Compound & Case & Method & Remark & Result \\
\hline
Hf(OiPr)4 adsorbed on amorphous SiO2 with 4.1 F per nm² & coverage 0.69 per nm², intact & HSE06-D3//r2SCAN+rVV10 & not checked against measurements; one small patch, and a learned potential made the glass; counts from the monomer, though the vapour can be largely dimers; the surface is metastable, as it has a lower form & E$_{slab}$+ads − E$_{slab}$ − E$_{ads}$,free -1.38 eV \\
isolated system of two neutral sodium atoms & head-on impact, CM-frame energies, lowest electronic state obtained & scalar-relativistic r2SCAN & not checked against measurements & distance of closest approach at 1000 eV 0.3275 Å; distance of closest approach at 3000 eV 0.1954 Å \\
4H-SiC & In dopant on a C site, Wyckoff 2b site with 4 Si neighbours, mean distance 1.88 Å, under the most favourable growth conditions, Δμ_In = 0 eV and Δμ_C = -0.59 eV relative to the elemental phases & r2SCAN with HSE06 band edges & not converged with the cell's size; the defect may not keep this charge in a larger cell; an unsure finite-size correction; not checked against measurements & ΔE$_f$(q = +5) with the Fermi energy at the VBM 5.71 eV \\
aqueous cleavage of the Sb-O bond of Sb(OH)2-OSb(OH)2 (a cluster model of the native oxide of a III-V compound of Sb) by HF with H3O⁺ & microsolvated by 3 additional H2O, c(preassociated etchant) = 1 mol/L, associative path & ωB97M-V/SMD//B3LYP-D4 & this method missed its lab check; rough, as its top isn't a saddle & ΔE‡_elec(gas) contribution to ΔG‡ (25 °C) -35.7 kJ/mol; contribution of implicit solvation to the free energy of activation at 25 °C -13.2 kJ/mol; zero-point component ΔE$_{ZPE}$ of the Gibbs activation energy at 25 °C 12.8 kJ/mol; thermal enthalpy contribution to ΔG‡ at 25 °C 2.2 kJ/mol; -TΔS term in the Gibbs free energy barrier at 25 °C 52.1 kJ/mol \\
splitting of CHCHC* into co-products CHC* and CH* on the (111) face of iridium & - & rev-vdW-DF2 & - & length of the breaking C-C bond at the TS 2.00 Å; rigid-slab imaginary frequency at the first-order saddle point, given as a positive number 525 cm⁻¹; net Bader charge of the adsorbate at the transition state -0.63 e; ΔE$_{ZPE}$‡ for the forward reaction -0.12 eV \\
otherwise adsorbate-free Si(001)-(2×1) slab containing rebonded SB steps & reaction Br* + H* → HBr(g) (recombinative desorption) at two neighbouring rebonded atoms at a step's foot (Si-Br and Ge-H), surface cell area 4.73 nm² & rev-vdW-DF2//r2SCAN+rVV10 & not checked against measurements; a structure isn't fully relaxed; the steps were kept buckled, though a level form with spins is lower in some methods & overall reaction energy, products separated 2.33 eV \\
clean silver (111) surface & ordered monolayer of the thiol C12H10S (R-SH → RS* + ½ H2, R = biphenyl-4-yl), 3.47 molecules per square nanometre, with 1 in the computational cell & BEEF-vdW on rev-vdW-DF2 geometries & not checked against measurements & Φ$_{bare}$ 4.63 eV \\
F$_2$ adsorbed on H-terminated Si(111), with one H on each top Si atom & coverage 0.87 per nm², reacted: split into 2 × F (on Si), 1 F-F bond opened & r2SCAN+rVV10 & - & shortest F-Si bond length between adsorbate and surface 1.61 Å \\
cleavage of the SiHBr$_2$–Cl bond in gas-phase SiHClBr$_2$ & - & PBE0-D3(BJ)//ωB97X-D3(BJ) & not checked against measurements & bond dissociation energy D_0 4.50 eV \\
free-standing (111) slab of polar orthorhombic (Pca21) ZrO$_2$ with 8 cation layers & polar along c, both faces bare & one-shot HSE06 on r2SCAN+rVV10 orbitals and geometries & not checked against measurements & polymorph energy of the bulk from which the slab was cut, measured from the monoclinic (P21/c) bulk 62.4 meV per cation \\
W(OH) adspecies on the Si termination of tetragonal WSi$_2$(112) & - & rev-vdW-DF2 & - & Bader net charge Q$_{ads}$ 0.14 e; ΔWF on adsorption, 1.24 nm² per adsorbate -0.41 eV; harmonic ν$_{max}$ of the adsorbate 3742 cm⁻¹ \\
bare W(110) & reaction Ru(tmm)(CO)3 → C7H5O3Ru* + H* (by C-H scission; Ru(tmm)(CO)3 = tricarbonyl(trimethylenemethane)ruthenium) at a full inhibitor layer of butanethiol (bound by BuSH → C4H9* + S* + ½ H2; 2.7 per nm²), less one molecule per cell,, 1.48 nm² cell, gas at 10 Pa & transition-state theory on r2SCAN+rVV10 & not checked against measurements; a lower path may exist; from a constrained structure, not a true saddle; other bonds change too; the inhibitors move aside, over an unknown barrier; the top may be a constrained point on the way into the layer; with estimated vibrations & log10(A / s⁻¹) for the reaction from the adsorbed state at 250 °C 13.5; common logarithm of the forward reaction rate coefficient (per second, from the adsorbed state) at 250 °C -16.6 \\